With transition-state theory on ωB97M-V//r2SCAN+rVV10, we obtain for the ligand transfer F* + Ga(CH3)3 → CH3* + GaF(CH3)2, which hands CH3 to a top Al atom (originally bonded to 2 O and 2 F) on a-Al2O3 surface, F surface density 7.2 nm⁻² (cell area 1.11 nm²) (remark: r2SCAN+rVV10 missed its lab check on barriers; a higher saddle may lie on the way; one patch of a glass that a learned potential made; the products lie above the transition state; the saddle may be that of another motion; the surface is metastable, as it has a lower form; this method's largest rise lies between other states) a base-10 logarithm of the forward rate constant in s⁻¹ at 150 °C, with the adsorbed state as the initial state of 11.3, a base-10 logarithm of the forward rate constant in s⁻¹ at 250 °C, with the adsorbed state as the initial state of 11.6 and a base-10 logarithm of the forward rate constant in s⁻¹ at 350 °C, with the adsorbed state as the initial state of 11.8.
Calculations on near-interface B_C in SiO2/4H-SiC (polar faces) (within the 4H-SiC layer, 1.3 Å from its Si-polar (0001) face adjoining SiO2 at interface 1, site bonded to 4 Si) with TASK (remark: one site in one model; shallow levels aren't counted) yield a trap charge state in equilibrium with EF at Ev of 4H-SiC of 0.00 e and a stable charge state at the CBM of 4H-SiC of -1 e.
Calculations on the (B_{Ga} + Mn_{Ga}) complex in GaN (charge +2, spin 1, about Cs symmetry, nucleus: Ga with 4 N at 1.92 to 2.00 Å, 3.16 Å from the atom with the most spin, mean of 2 alike) with r2SCAN on HSE06 geometries yield an e²qQ/h for ⁶⁹Ga of 26.6 MHz and a site spin magnetisation (Voronoi-cell integration) of 0.011 electrons.
With PBEsol on rescaled r2SCAN geometries, we obtain for iodine trapped by the nitrogen vacancy in AlN2Ti in I41/amd, No. 141 (I next to 3 Al, 3 Ti and 10 N, vacancy formation included, I from HI releasing H2, removed N referenced to the pure element) (remark: not checked against measurements; the small cell strains the trapped impurity, raising its energy) a heat of solution without zero-point correction of 11.80 eV and a ZPE-corrected solution energy (ZPE from r2SCAN) of 11.84 eV.
Calculations on the ligand transfer F* + CH3COCl → Cl* + CH3COF, which hands Cl to a top Zn atom (originally bonded to 4 F and 1 O) on F-terminated wurtzite ZnO(10-10) with 11.9 F/nm² (cell area 1.34 nm²) with transition-state theory on HSE06-D3(BJ)//r2SCAN+rVV10 (remark: r2SCAN+rVV10 missed its lab check on barriers; a higher saddle may lie on the way; other bonds change too; the barrier may be largely the molecule's release from another site; the surface is metastable, as it has a lower form) yield a base-10 logarithm of the forward rate constant in s⁻¹ at 150 °C, with the adsorbed state as the initial state of 5.5, a base-10 logarithm of the forward rate constant in s⁻¹ at 250 °C, with the adsorbed state as the initial state of 6.8 and a base-10 logarithm of the forward rate constant in s⁻¹ at 350 °C, with the adsorbed state as the initial state of 7.7.
Calculations on He interstitial migration in IrSi in Pnma, No. 62 (He pushing Si off its site, highest-D direction [010], at 1 bar He, treated as dilute with compound formation neglected) with r2SCAN+rVV10 + harmonic transition-state theory on rescaled r2SCAN geometries and vibrations (remark: not checked against measurements; the barrier within one plane is at rougher settings; one hop wasn't confirmed by a DFT saddle, so a barrier may be higher) yield a log10 permeability in atoms/(m·s) at 100 °C of -45.7, a log10 permeability in atoms/(m·s) at 400 °C of -18.1 and a log10 permeability in atoms/(m·s) at 800 °C of -5.3.
Calculations on a C atom (in C8H20N2Si; bonded to N and 3 C; C-N 1.47 Å, C-C 1.53 Å) of reacted SiH2(NHtBu)2 (split into C8H20N2Si (on O and Ru) and 2 × H (on Ru)) on Ru(0001), with a quarter layer of O in hcp hollows (2×2) (coverage 0.57 per nm²) with PBEsol ΔSCF on r2SCAN+rVV10 geometries (remark: its lab check passed, but had no case like this; other products may be lower) yield a C 1s binding energy (referenced to the Fermi level, calibrated to one measured line) of 285.86 eV.
With r2SCAN+rVV10, we obtain for the reaction Si-O + H2S → Si-SH + H-O of one molecule with one Si-O bond in amorphous phase of Si2N2O (a single typical 1.64 Å bond between the attacked Si (bound to 1 O, 3 N) and the leaving O (bound to 2 Si, bond angle 133°)) (remark: this method missed its lab check on reaction energies; a learned potential made the glass; the attacked bond doesn't fully break) a change in Gibbs free energy on reaction at 1 bar per gaseous species and 25 °C of 3.09 eV, a change in Gibbs free energy on reaction at 1 bar per gaseous species and 400 °C of 3.76 eV and a change in Gibbs free energy on reaction at 1 bar per gaseous species and 900 °C of 4.61 eV.
With rev-vdW-DF2, we obtain for the surface reaction SiH3CH3* → SiH2CH3* + H* on CoSi (100), Co/Si-terminated, carrying 1.9 EtCp per nm² beforehand (A = 1.56 nm²) (remark: not checked against measurements; it may split as it lands) a surface reaction energy ΔE, each adsorbate in its own cell of -0.34 eV.
With optB86b-vdW on r2SCAN geometries, we obtain for tin impurity atoms dissolved in N5Ta4 in I4/m, No. 87 (chemical potentials bounded by the elemental phases or spontaneous vacancy formation, competing compounds not considered) (remark: not checked against measurements) an activation energy for interstitial diffusion at equilibrium under Ta-rich conditions, referenced to the most stable site of 5.38 eV and an activation energy for interstitial diffusion at equilibrium under N-rich conditions, referenced to the most stable site of 7.27 eV.
Calculations on the reactant complex of the gas-phase protolysis SiF(CH3)2(N(CH3)2) + HF → SiF2(CH3)(N(CH3)2) + CH4 (singlet) with ωB97X-D3(BJ) yield a Si–C separation for the bond that undergoes scission in the reaction of 1.85 Å, a Si–C Mayer BO (bond cleaved in the reaction) of 1.16, a H–F separation for the bond that undergoes scission in the reaction of 0.98 Å, a H–F Mayer BO (bond cleaved in the reaction) of 0.85, a Si–F distance (bond formed in the reaction) of 3.34 Å and a Mayer bond order of the new Si–F bond made by the reaction of 0.05.
Calculations on the (Al_{B} + Si_{B}) complex in h-BN in P63/mmc, No. 194 (experimental lattice constants, q = +1) with DFT (r2SCAN) (remark: such values missed their lab check, which had only other elements) yield a B 1s EB(defective) − EB(pristine) in the initial-state picture for an atom 2.3 Å from the defect centre of 0.54 eV, an initial-state B 1s ΔBE referenced to the defect-free host (1 atom, distance to defect center 3.2 Å, algebraic minimum over 2 nonequivalent sites at that distance) of 1.38 eV, a B 1s BE shift vs. defect-free bulk in the initial-state approximation (single atom 3.2 Å from the defect centre, higher-valued of 2 environments at this distance) of 1.59 eV, an initial-state B 1s core-level binding energy shift relative to pristine bulk for an atom 3.4 Å from the defect center (3rd highest value among 3 inequivalent site types at that distance) of 0.26 eV, a boron 1s initial-state chemical shift in binding energy, referenced to the perfect lattice, for the atom with the 2nd highest value among 3 distinct kinds lying 3.4 Å from the centre of the defect of 0.36 eV and an initial-state ΔEB(B 1s) w.r.t. perfect crystal (mean of 2 atoms at r = 3.4 Å from defect center, highest-valued of 3 site types at this r) of 0.84 eV.
With r2SCAN+rVV10, we obtain for the band of the bend of OH bonded to two Zr (the 2nd highest in wavenumber of 4 such; 3 modes per cell) at the reacting site after the step O-H* + HfCl4 → O-HfCl3* + HCl on hydroxylated monoclinic ZrO2(001) (bridging OH density 7.5 nm⁻²) (simulation cell of 1.1 nm²) (remark: such values missed their lab check in r2SCAN+rVV10; the product may have lower forms) a harmonic wavenumber of the lowest mode in the band of 727 cm-1 and a harmonic vibrational frequency of the band's highest mode of 759 cm-1.
With hybrid DFT (HSE06), we obtain for the (N_{O} + Li_{i}) complex in low quartz (O2Si) (spin state with total moment 1 μB for defect charge -1 and 0 μB for defect charge -2, metastable form of the defect at charge -2) (remark: one charge is never the lowest (negative U); the pair isn't bound at some charges; such values missed their lab check) an energy released on relaxing charge state -1 from the equilibrium geometry of charge state -2 to its own of 2.29 eV, an electron–phonon coupling strength (Huang–Rhys factor) in charge state -1, from the geometry of charge state -2 of 77, a ħω_eff, charge state q = -1, along the -1/-2 configuration coordinate of 26 meV, a ħω_eff, charge state q = -2, along the -1/-2 configuration coordinate of 43 meV and a photoluminescence linewidth at 0 K for recombination of a valence-band hole with the defect in charge state -2 of 0.74 eV.
With rev-vdW-DF2, we obtain for an adlayer of NH3 on the Al termination of Ni2Al3(10-11) (A = 1.21 nm²) (remark: not checked against measurements) an average adsorption energy per adsorbate at a coverage of 0.8 nm⁻² (negative if bound) of -1.12 eV, an average adsorption energy per adsorbate at a coverage of 4.1 nm⁻² (negative if bound) of -0.94 eV, an average adsorption energy per adsorbate at a coverage of 5.8 nm⁻² (negative if bound) of -0.77 eV and an average adsorption energy per adsorbate at a coverage of 8.3 nm⁻² (negative if bound) of -0.58 eV.
Calculations on the point defect Sn_{Ga} in luzonite-type AlAs4Ga3 (ordered phase of the alloy) with HSE06 + a hydrogenic model with r2SCAN's band mass (remark: this method missed its lab check) yield a (+/0) level relative to the valence band maximum of 1.67 eV and a (+/0) level's depth below the conduction band minimum of 0.00 eV.